Calculated properties

CeNi2Si2 (I4/mmm) by DFT-r2SCAN → shear modulus 72.0 GPa, Young's modulus 184 GPa, lateral contraction ratio ν 0.28, calculated density 6.78 g cm⁻³, hydrostatic bulk modulus 137 GPa, universal anisotropy index A^U 0.10